Calculated properties

r2SCAN run on FrIrF6 in C2/m finished: electron occupation of the 5d subshell per iridium atom = 6.0, mean energy of the filled iridium 5d states measured from the valence band edge = -4.87 eV, electron occupation of the 2p subshell per fluorine atom = 5.5, mean energy of the filled fluorine 2p states measured from the valence band edge = -4.26 eV
r2SCAN run on Y3RhAu in P2_1/c finished: electron occupation of the 4d subshell per yttrium atom = 2.0, mean energy of the filled yttrium 4d states measured from the Fermi level = -1.95 eV, electron occupation of the 4d subshell per rhodium atom = 8.5, mean energy of the filled rhodium 4d states measured from the Fermi level = -2.63 eV, electron occupation of the 5d subshell per gold atom = 9.5, mean energy of the filled gold 5d states measured from the Fermi level = -5.18 eV
r2SCAN run on Ba3ZrNb4O15 in P4bm finished: electron occupation of the 5p subshell per barium atom = 5.9, mean energy of the filled barium 5p states measured from the valence band edge = -10.76 eV, electron occupation of the 4d subshell per zirconium atom = 1.8, mean energy of the filled zirconium 4d states measured from the valence band edge = -2.95 eV, electron occupation of the 4d subshell per niobium atom = 2.5, mean energy of the filled niobium 4d states measured from the valence band edge = -3.82 eV
r²SCAN+rVV10 run on Zr5As2Te4 in R-3m finished: electron occupation of the 5s subshell per tellurium atom = 1.7, mean energy of the filled tellurium 5s states measured from the Fermi level = -11.78 eV, electron occupation of the 5p subshell per tellurium atom = 4.3, mean energy of the filled tellurium 5p states measured from the Fermi level = -3.53 eV
r2SCAN run on CrFeB2 in Amm2 finished: electron occupation of the 3d subshell per chromium atom = 5.2, mean energy of the filled chromium 3d states measured from the Fermi level = -2.88 eV, electron occupation of the 3d subshell per iron atom = 6.7, mean energy of the filled iron 3d states measured from the Fermi level = -3.16 eV, electron occupation of the 2p subshell per boron atom = 2.6, mean energy of the filled boron 2p states measured from the Fermi level = -5.53 eV
r2SCAN run on V5Ge2Si in I4/mcm finished: electron occupation of the 3p subshell per silicon atom = 3.1, mean energy of the filled silicon 3p states measured from the Fermi level = -4.37 eV
r2SCAN run on Hf3Zr3FeAl2 in P-62m finished: electron occupation of the 5d subshell per hafnium atom = 3.0, mean energy of the filled hafnium 5d states measured from the Fermi level = -1.59 eV, electron occupation of the 4d subshell per zirconium atom = 3.1, mean energy of the filled zirconium 4d states measured from the Fermi level = -1.40 eV, electron occupation of the 3d subshell per iron atom = 6.9, mean energy of the filled iron 3d states measured from the Fermi level = -1.92 eV
r2SCAN run on YbAc2Mg in Fm-3m finished: electron occupation of the 5d subshell per ytterbium atom = 1.7, mean energy of the filled ytterbium 5d states measured from the Fermi level = -1.45 eV, electron occupation of the 4f subshell per ytterbium atom = 13.8, mean energy of the filled ytterbium 4f states measured from the Fermi level = -0.40 eV, electron occupation of the 6d subshell per actinium atom = 2.5, mean energy of the filled actinium 6d states measured from the Fermi level = -1.10 eV
r²SCAN+rVV10 run on C4H4Br2O2 in Pbca finished: electron occupation of the 4p subshell per bromine atom = 5.0, mean energy of the filled bromine 4p states measured from the valence band edge = -1.86 eV
r²SCAN+U+rVV10 run on K3Mn2SnBr9 in P-3m1 finished: electron occupation of the 5p subshell per tin atom = 1.5, electron occupation of the 4p subshell per bromine atom = 5.6, mean energy of the filled bromine 4p states measured from the valence band edge = -2.45 eV
r2SCAN run on CrMnB in C2/m finished: electron occupation of the 3d subshell per chromium atom = 5.1, mean energy of the filled chromium 3d states measured from the Fermi level = -2.49 eV, electron occupation of the 3d subshell per manganese atom = 5.8, mean energy of the filled manganese 3d states measured from the Fermi level = -2.51 eV, electron occupation of the 2p subshell per boron atom = 2.7, mean energy of the filled boron 2p states measured from the Fermi level = -4.51 eV
r²SCAN+U run on Nd2NiO4 in I4/mmm finished: electron occupation of the 5d subshell per neodymium atom = 1.3, mean energy of the filled neodymium 5d states measured from the valence band edge = -3.82 eV, electron occupation of the 3d subshell per nickel atom = 8.2, mean energy of the filled nickel 3d states measured from the valence band edge = -2.91 eV, electron occupation of the 2p subshell per oxygen atom = 5.0, mean energy of the filled oxygen 2p states measured from the valence band edge = -3.37 eV
r2SCAN run on BaVTeO6 in P-31c finished: electron occupation of the 5p subshell per tellurium atom = 1.2, mean energy of the filled tellurium 5p states measured from the valence band edge = -6.85 eV, electron occupation of the 2p subshell per oxygen atom = 5.0, mean energy of the filled oxygen 2p states measured from the valence band edge = -3.97 eV
r²SCAN+rVV10 run on C10H8Br2CuN2 in C2/c finished: electron occupation of the 2p subshell per nitrogen atom = 3.4, mean energy of the filled nitrogen 2p states measured from the valence band edge = -5.13 eV, electron occupation of the 1s subshell per hydrogen atom = 0.7, mean energy of the filled hydrogen 1s states measured from the valence band edge = -6.29 eV, electron occupation of the 3d subshell per copper atom = 9.4, mean energy of the filled copper 3d states measured from the valence band edge = -2.23 eV
r2SCAN run on HfZrMoRh in P4mm finished: electron occupation of the 4d subshell per rhodium atom = 8.3, mean energy of the filled rhodium 4d states measured from the Fermi level = -2.89 eV
r2SCAN run on NdCoSi3 in I4mm finished: electron occupation of the 5d subshell per neodymium atom = 2.5, mean energy of the filled neodymium 5d states measured from the Fermi level = -3.51 eV, electron occupation of the 3d subshell per cobalt atom = 8.1, mean energy of the filled cobalt 3d states measured from the Fermi level = -2.20 eV, electron occupation of the 3p subshell per silicon atom = 2.7, mean energy of the filled silicon 3p states measured from the Fermi level = -4.00 eV
r2SCAN run on Nb3GaC2 in P6_3/mmc finished: electron occupation of the 2p subshell per carbon atom = 3.2, mean energy of the filled carbon 2p states measured from the Fermi level = -4.63 eV
r2SCAN run on Ca3NiSi2 in Pnma finished: electron occupation of the 3d subshell per nickel atom = 9.0, mean energy of the filled nickel 3d states measured from the Fermi level = -1.97 eV, electron occupation of the 3p subshell per silicon atom = 3.9, mean energy of the filled silicon 3p states measured from the Fermi level = -1.88 eV
r²SCAN+rVV10 run on AuSn3Te4 in R3m finished: electron occupation of the 5d subshell per gold atom = 9.7, mean energy of the filled gold 5d states measured from the Fermi level = -4.02 eV, electron occupation of the 5s subshell per tin atom = 1.8, mean energy of the filled tin 5s states measured from the Fermi level = -6.27 eV, electron occupation of the 5p subshell per tin atom = 2.0, electron occupation of the 5s subshell per tellurium atom = 1.8
r2SCAN run on LaY3In4 in Pmma finished: electron occupation of the 5s subshell per indium atom = 1.2, mean energy of the filled indium 5s states measured from the Fermi level = -5.71 eV, electron occupation of the 5p subshell per indium atom = 2.2, mean energy of the filled indium 5p states measured from the Fermi level = -2.04 eV
r²SCAN+rVV10 run on K2Na3LiI6 in C2/m finished: electron occupation of the 3p subshell per potassium atom = 6.0, mean energy of the filled potassium 3p states measured from the valence band edge = -12.39 eV, electron occupation of the 5p subshell per iodine atom = 5.7, mean energy of the filled iodine 5p states measured from the valence band edge = -0.89 eV
r2SCAN run on Mo4Ir5Zn in P4/mmm finished: electron occupation of the 4d subshell per molybdenum atom = 5.2, mean energy of the filled molybdenum 4d states measured from the Fermi level = -3.04 eV, electron occupation of the 5d subshell per iridium atom = 7.9, mean energy of the filled iridium 5d states measured from the Fermi level = -3.37 eV, electron occupation of the 3d subshell per zinc atom = 9.9, mean energy of the filled zinc 3d states measured from the Fermi level = -7.25 eV
r2SCAN run on Sc8Ge3BiTe4 in R-3m finished: electron occupation of the 5p subshell per tellurium atom = 4.7, mean energy of the filled tellurium 5p states measured from the Fermi level = -3.82 eV
r²SCAN+rVV10 run on C20H13ClO3 in P-1 finished: electron occupation of the 2p subshell per carbon atom = 2.8, mean energy of the filled carbon 2p states measured from the valence band edge = -4.43 eV, electron occupation of the 1s subshell per hydrogen atom = 0.7, mean energy of the filled hydrogen 1s states measured from the valence band edge = -5.33 eV, electron occupation of the 2p subshell per oxygen atom = 4.5, mean energy of the filled oxygen 2p states measured from the valence band edge = -3.65 eV